r²SCAN+rVV10 predicts that the bismuth indium telluride BiIn3Te2 in I4/mmm has an elongation of the equilibrium shape of 1.1, a flatness of the equilibrium shape of 1, a mean surface energy of the equilibrium shape of 0.44 J/m² and a formation energy of a 5 nm particle of -0.165 eV per atom.
r²SCAN+rVV10 predicts that CuAu-type BiLi has an elongation of the equilibrium shape of 1.14, a flatness of the equilibrium shape of 1, a mean surface energy of the equilibrium shape of 0.48 J/m², a formation energy of a 5 nm particle of -0.315 eV per atom and a sphericity of the equilibrium shape of 0.92.
r²SCAN+rVV10 gives the cesium manganese telluride Cs2MnTe2 in Ibam an elongation of the equilibrium shape of 1.76, a flatness of the equilibrium shape of 1.23, a share of the equilibrium shape on its main form of face of 34 %, a mean surface energy of the equilibrium shape of 0.26 J/m², a formation energy of a 5 nm particle of -1.025 eV per atom and a sphericity of the equilibrium shape of 0.87.
DFT (r2SCAN) predicts that fluorite-type platinum dialuminide has an elongation of the equilibrium shape of 1, a flatness of the equilibrium shape of 1, a mean surface energy of the equilibrium shape of 1.39 J/m², a formation energy of a 5 nm particle of -0.774 eV per atom, a sphericity of the equilibrium shape of 0.93 and a share of the equilibrium shape on {100} of 0.2 %.
r²SCAN+rVV10 predicts that the copper mercury indium telluride CuHgInTe3 in Cm has an elongation of the equilibrium shape of 1.12, a flatness of the equilibrium shape of 1.02, a mean surface energy of the equilibrium shape of 0.41 J/m², a formation energy of a 5 nm particle of -0.169 eV per atom and a sphericity of the equilibrium shape of 0.93.
DFT (r2SCAN) gives the manganese silicide Mn8Si in Fmm2 an elongation of the equilibrium shape of 1.01, a flatness of the equilibrium shape of 1.04, a mean surface energy of the equilibrium shape of 1.605 J/m², a formation energy of a 5 nm particle of 0.100 eV per atom and a sphericity of the equilibrium shape of 0.93.
DFT (r2SCAN) predicts that LuAlB4 in Cmmm has an elongation of the equilibrium shape of 1.03, a flatness of the equilibrium shape of 1.17, a share of the equilibrium shape on its main form of face of 54 %, a mean surface energy of the equilibrium shape of 2.04 J/m², a formation energy of a 5 nm particle of -0.373 eV per atom and a sphericity of the equilibrium shape of 0.92.
r²SCAN+rVV10 predicts that La2Zn5Sn intermetallic in Cmcm has an elongation of the equilibrium shape of 1.01, a flatness of the equilibrium shape of 1.06, a mean surface energy of the equilibrium shape of 1.236 J/m², a formation energy of a 5 nm particle of -0.317 eV per atom and a sphericity of the equilibrium shape of 0.96.
DFT (r2SCAN) predicts that La4Ga2Sn5 intermetallic in P2/m has an elongation of the equilibrium shape of 1.09, a flatness of the equilibrium shape of 1.081, a share of the equilibrium shape on its main form of face of 24 %, a mean surface energy of the equilibrium shape of 0.78 J/m², a formation energy of a 5 nm particle of -0.635 eV per atom and a sphericity of the equilibrium shape of 0.94.
r²SCAN+rVV10 gives the hafnium zirconium oxide Hf7ZrO16 in P-1 an elongation of the equilibrium shape of 1.11, a flatness of the equilibrium shape of 1.054, a share of the equilibrium shape on its main form of face of 15 %, a mean surface energy of the equilibrium shape of 1.75 J/m², a formation energy of a 5 nm particle of -3.693 eV per atom and a sphericity of the equilibrium shape of 0.92.
r²SCAN+rVV10 gives dicobalt boride in I4/mcm an elongation of the equilibrium shape of 1.02, a flatness of the equilibrium shape of 1, a mean surface energy of the equilibrium shape of 3.03 J/m², a formation energy of a 5 nm particle of 0.009 eV per atom and a sphericity of the equilibrium shape of 0.95.
DFT (r2SCAN) predicts that Nb2Sb4O11 in P-1 has an elongation of the equilibrium shape of 1.19, a flatness of the equilibrium shape of 1.13, a share of the equilibrium shape on its main form of face of 29 %, a mean surface energy of the equilibrium shape of 0.405 J/m², a formation energy of a 5 nm particle of -1.944 eV per atom and a sphericity of the equilibrium shape of 0.87.
r²SCAN+rVV10 gives Tl3BS3 in P21/m an elongation of the equilibrium shape of 1.01, a flatness of the equilibrium shape of 1.44, a share of the equilibrium shape on its main form of face of 43 %, a mean surface energy of the equilibrium shape of 0.285 J/m², a formation energy of a 5 nm particle of -0.452 eV per atom and a sphericity of the equilibrium shape of 0.90.
DFT (r2SCAN) predicts that Hf5TaN6 in C2/m has an elongation of the equilibrium shape of 1.01, a flatness of the equilibrium shape of 1, a share of the equilibrium shape on its main form of face of 67 %, a mean surface energy of the equilibrium shape of 1.567 J/m² and a formation energy of a 5 nm particle of -1.571 eV per atom.
DFT (r2SCAN) gives TiW7 intermetallic in P4/mmm an elongation of the equilibrium shape of 1.01, a flatness of the equilibrium shape of 1, a mean surface energy of the equilibrium shape of 3.53 J/m², a formation energy of a 5 nm particle of 0.371 eV per atom and a sphericity of the equilibrium shape of 0.96.
DFT (r2SCAN) gives the vanadium boride V2B in I4/mcm an elongation of the equilibrium shape of 1, a flatness of the equilibrium shape of 1.09, a share of the equilibrium shape on its main form of face of 42.5 %, a mean surface energy of the equilibrium shape of 3.49 J/m², a formation energy of a 5 nm particle of -0.329 eV per atom and a sphericity of the equilibrium shape of 0.98.